Simulation summary

| Compound | Case | Theory | Remark | Result |
|---|---|---|---|---|
| bare MgO(100) | etch step *OH + *OH → *O + H2O(g) (H2O forming from OH and a neighbouring OH; once the site has reacted with 2 HF), 1.41 nm² cell | HSE06-D3(BJ)//r²SCAN+rVV10 | the saddle covers only a later part of the step | calculated E_g of the thin slab at the TS, surface states included 4.90 eV |
| amorphous SiO2 with a methylated surface, used as a model of SiOCH, having 2.8 Si-CH3 and 1.4 OH per square nanometer | reaction O-H* + SiMe3(NMe2) → O-SiMe3* + HNMe2 (SiMe3(NMe2) = (dimethylamino)trimethylsilane), at a gas pressure of 10 Pa, in a 1.45 nm² simulation cell | transition-state theory on r²SCAN+rVV10 | this method missed its lab check on sticking probabilities; one patch of a glass that a learned potential made; the slab may have a lower form | Arrhenius activation energy of the reaction from the adsorbed state at 250 °C 0.62 eV; log10 of the frequency factor for reaction of the adsorbed molecule in s⁻¹ at 250 °C 11.9; log10 k_fwd (k_fwd in s⁻¹, adsorbed reactant) at 250 °C 6.0; log10 of the reverse rate constant in s⁻¹ at 250 °C -0.4; lg of the reactive collision probability at the surface at 250 °C -5.1 |
| pristine Ru(0001) | HfI4 adsorbed on a full inhibitor layer of butanal (bound by butanal → C4H7O* + ½ H2; 3.8 per nm²), at a gas pressure of 10 Pa, in a 1.57 nm² simulation cell | transition-state theory on optB88-vdW//r²SCAN+rVV10 | not checked against measurements; it binds more strongly between the inhibitors; with estimated vibrations | lg θ_eq for molecular adsorption at 250 °C, with no reactions considered -7.7 |
| HCOOH over chlorinated rutile TiO2(110) bearing Cl at 2.6 nm⁻² in terminal and 2.6 nm⁻² in bridging sites | undissociated, 0.87 molecules/nm² | r²SCAN+rVV10 | not checked against measurements; depends on the slab's thickness | E_ads (negative for stable adsorption) -1.50 eV |
| proton bound to O at the 180° domain wall on (11-20) in R3c LiTaO3 | wall of Y type, charge +1, defect at (0.25, 0.625, 0.875) in the non-polar parent phase's rhombohedral cell, coverage of one defect per 81 Å² of wall | r²SCAN+rVV10 | - | shortest H bond length at the most stable site at the domain wall 0.99 angstrom; AIM charge of H (Bader partitioning) at its optimal site at the domain wall 0.62 e; minimum bond length at H in the domain where the defect is lowest in energy 0.99 angstrom; Bader charge on H in the energetically favored domain 0.60 e |
| Si(100)-(2×1) slab fully F-capped at the dimers, one F per dimer atom | etch step (*Si)2(*SiF)Si• + COF2(g) → (*Si)2(*SiF)SiF + COF(g) (the dangling bond taking F from COF2), surface area of 1.18 nm² per cell | HSE06-D3(BJ)//r²SCAN+rVV10 with a ωB97M-V cluster correction | not checked against measurements | reactant adsorption energy before reaction (negative means binding) -0.35 eV; overall reaction energy, separated reactants to separated products -0.42 eV; ΔE_rxn (separated reactants → adsorbed products, before desorption) -0.72 eV; energy to desorb the gaseous product 0.30 eV |
| elementary step AlH2I* → AlH2* + I* at the Al/Co-terminated (110) surface of CoAl | - | r²SCAN+rVV10//rev-vdW-DF2 | this method puts whole depositions too far uphill; the slab's lower magnetic state isn't used | reaction energy with each species adsorbed separately -0.17 eV |
| loss of CO from Rh(CO)(PH3) to give Rh(PH3) in the gas phase | - | CCSD(T)//ωB97X-D3(BJ) | not checked against measurements | bond dissociation energy D_0 1.76 eV |